Computed values

Task: estimate the DFT-r2SCAN result for a sheet of ScTeCl (+1% uniaxial strain along a shortest lattice vector).
Answer: ionization energy 7.2 eV